First-principles data

In2GaAlTe4 in C2 by r2SCAN+rVV10 shifted to the HSE06 gap => refractive index (589 nm, 19° from c) 3.65, refractive index for 589 nm light polarised at an angle of 57° to the a-axis 4.10, refractive index along the b axis at 589 nm 3.92
KTl2NpBr6 in P21/c by r2SCAN+U => net magnetization 0.12 T
GdYO2(OH)2 in Pm by r2SCAN => total magnetic moment per atom 0.0 μB per atom
ordered TlI0.8Br0.2 in Immm by r2SCAN shifted to the HSE06 gap + SOC => a-axis refractive index at 589 nm 2.75, refractive index along the b axis at 589 nm 2.74, real part of the refractive index for E ∥ c at 589 nm 2.75
CaMg4Cu2 in Cmmm by r2SCAN => CIELAB lightness L* 91, CIELAB a* (+ red, − green) -1, CIE 1976 b* coordinate 8, CIE 1976 a,b chroma 8
Cs3Mn2I8 in R-3m by r2SCAN+U+rVV10 => avg. Bader charge (Cs) 0.84 e, avg. Bader charge (Mn) 1.16 e, avg. Bader charge (I) -0.61 e
Ni2Sn5 in C2/c by r2SCAN => ratio of absorption cross-section to particle volume for a small sphere suspended in water at wavelengths of 400 to 700 nm 9.2 μm²/μm³, ratio of absorption cross-section to particle volume for a small sphere suspended in water at wavelengths of 700 to 1350 nm 2.8 μm²/μm³
ScZr2Sb in Cmcm by r2SCAN => ε″ (interband, 3 eV) 14, ε″ (interband, 5 eV) 9.9